Mo2GaC MAX phase (P63/mmc), Zn substituting for Ga, 1 in 8 by HSE06 (remark: doubtful: it includes the strain energy of another functional's geometry) -> substitution energy 0.32 eV
SrCuTaS4 (P2_1/m), Mg atom occupying a Cu lattice site (Mg_Cu), 1 out of 4 by TASK -> net magnetic moment of the simulation cell (spin only) 1 μ_B, largest atomic spin magnetic moment 0.665 μ_B
InGa4Al3Sb8 (Cm), As atom occupying a Sb lattice site (As_Sb) (site 2 of 8), 1 out of 24 by r²SCAN+SOC (remark: doubtful: it includes the strain energy of another functional's geometry) -> substitution energy -0.53 eV
Cs2SnBr4I2(101) (I4/mmm), d_slab = 12.8 Å by PBEsol -> surface formation energy 0.06 J/m²
monoclinic gallium oxide by PBEsol -> calculated largest energy gap near the Fermi level 2.219 eV, calculated highest occupied to lowest unoccupied eigenvalue gap 2.219 eV; vs observed: band gap = 4.9 eV (bulk)
γ-Nb4N3 (I4/mmm), Au substituting for Nb (5-fold site), 1 in 20 by PBEsol -> substitution energy 3.81 eV
Ti2TaRu6Al3 (P-3m1) by PET-OMat-S (machine-learned potential) -> Voigt–Reuss–Hill shear modulus 95.01 GPa, aggregate Young's modulus Y (VRH) 247.9 GPa, C11 339.4 GPa, C12 148.7 GPa, C13 147.0 GPa, C33 342.3 GPa
Nb2MoZn(110) (P4/mmm), d_slab = 11.5 Å by rev-vdW-DF2 -> work function Φ 4.98 eV
Zr4FeCu3 (P4/mmm) by PBEsol -> bulk modulus B_0 135 GPa
Sc2MnRh3(100) (Cmmm), d_slab = 4.4 Å by PBEsol -> calculated E_g 0.00 eV
Zr2Co3Al(10-10) (P6_3/mmc), d_slab = 8.7 Å by r2SCAN -> density of electronic states g(E) within roughly 0.2 eV on either side of the Fermi level 1.008 states/eV per atom
Cu8In6Sn6BiSb3 (Pm) by HSE06 (remark: doubtful: it includes the strain energy of another functional's geometry) -> E_mix (ref. Cu4In3Sn3Sb2 and Cu4In3Sn3Bi2, both R3m) 0.968 meV per atom
Ga6P5Sb (Cm), In atom occupying a Ga lattice site (In_Ga) (site 1 of 4), 1 out of 18 by PBEsol+D3(BJ) (remark: doubtful: it includes the strain energy of another functional's geometry) -> substitution energy 0.38 eV
Ni8SnAs2 (P-1) by PBEsol -> lowest zone-centre optic mode frequency (negative when imaginary) 59.94 cm-1
Ca4PtAu(101) (P4/mmm), d_slab = 16.2 Å by HSE06 -> density of electronic states g(E) within roughly 0.2 eV on either side of the Fermi level 0.341 states/eV per atom
BaCaGeS4 (P2_1/m), Cl atom occupying a S lattice site (Cl_S) (site 1 of 3), 1 out of 16 by PBEsol -> calculated highest occupied to lowest unoccupied eigenvalue gap 0.325 eV
SrIr2Si2 (I4/mmm), neutral Si vacancy, 45-atom cell, from the pure elements by PET-OMat-S (machine-learned potential) -> E_form 2.94 eV
MoAu5 (Amm2) by HSE06 -> calculated E_g 0.00 eV
anticotunnite lithium oxide(010), d_slab = 6.2 Å by HSE06 -> VBM depth below vacuum 4.73 eV
Ti5Mo (Cmmm) by HISS -> V/N 16.8 Å³/atom
CoPdZn2 (P4/mmm) by PET-OMat-S (machine-learned potential) -> V/N 13.1 Å³/atom
Ti5Se4(110) (I4/m), d_slab = 20.3 Å by OFR2 (remark: doubtful: it includes the strain energy of another functional's geometry) -> surface formation energy 0.61 J/m²
Hf4AuC2P(11-20) (P-6m2), d_slab = 6.6 Å by r2SCAN -> surface formation energy 2.26 J/m²
Ge3Sn3Pb2 (C2) by r2SCAN -> formation energy per atom 0.13 eV atom⁻¹
Y2Cu3Si (Fmmm) by r2SCAN -> density of electronic states g(E) within roughly 0.4 eV on either side of the Fermi level 0.560 states/eV per atom
Ti2TaVN2 (P4mm) by r2SCAN -> density of electronic states g(E) within roughly 0.4 eV on either side of the Fermi level 0.494 states/eV per atom
BaHfAs2 (P63/mmc) by r2SCAN -> V/N 26.4 Å³/atom
TiTaNb2C3 (R3m), neutral Ta on the Ti site (Ta_Ti), cell size N_atoms = 28 by PBEsol -> density of electronic states g(E) within roughly 0.4 eV on either side of the Fermi level 0.464 states/eV per atom
Ti3Nb2Ge3 (P6_3/mcm) by r2SCAN -> density of electronic states g(E) within roughly 0.4 eV on either side of the Fermi level 0.672 states/eV per atom
ZrTi4Ir(100) (C2/m), d_slab = 8.1 Å by rev-vdW-DF2 (remark: doubtful: it includes the strain energy of another functional's geometry) -> surface formation energy 2.49 J/m²
YPd3Au4(100) (I4/mmm), d_slab = 10.2 Å by r2SCAN -> work function Φ 4.51 eV
SrRuFeO6 (P312), Os atom occupying a Fe lattice site (Os_Fe), 1 out of 6 by PBEsol (remark: doubtful) -> largest atomic spin magnetic moment 1.732 μ_B